DFT results

DFT (PBEsol) run on trigonal CsVMo2O8 (space group P-3m1), under 8 GPa pressure finished: largest spin moment on one atom = 1.448 μB
WC run on hedenbergite (CaFeSi2O6) finished: largest spin moment on one atom = 3.396 μB